compound & symmetry & case & theory & remark & result \\
\hline
KBa3Cu8S8 & C2/m & - & r²SCAN & - & computed electronic band gap 0.0 eV \\
tetragonal Al$_2$Zn$_2$Ru$_5$NaAs & P4/nmm, no. 129 & - & r²SCAN & the magnetic order is undecided & largest atomic magnetic moment 0.47 μ_B; μ$_{0M}$ 0.00 T; absolute spin polarisation at the Fermi level 0.00 %; energy of the lowest non-ferromagnetic order relative to the ferromagnetic state -2 meV per magnetic atom \\
hexagonal Al$_7$Ga$_2$As$_9$ & P6$_3$cm, no. 185 & - & r2SCAN+rVV10 & - & heat of formation -0.6 eV per atom \\
CaIr2B2 & Fddd & - & r2SCAN+rVV10 & - & heat of formation -0.7 eV per atom \\
tetragonal Be$_3$ZnSe$_4$ & I-42m, no. 121 & As on the Se site & the study of a defect (r2SCAN+rVV10, against HSE06's band edges, with one trapped carrier's self-interaction removed) & - & defect formation energy for a midgap Fermi level, minimized over the allowed atomic chemical potentials 0.44 eV \\
triclinic Cd$_3$Bi$_2$OF$_{10}$ & P1, no. 1 & - & r2SCAN+rVV10 & - & bulk elastic modulus 70 GPa \\
orthorhombic RhBiO$_3$ & Pnma, no. 62 & - & r²SCAN & - & total magnetic moment per atom 0.0 μB per atom \\
triclinic ReMo$_5$YSe$_8$ & P1, no. 1 & - & r²SCAN & - & V/N 21 Å^3/atom \\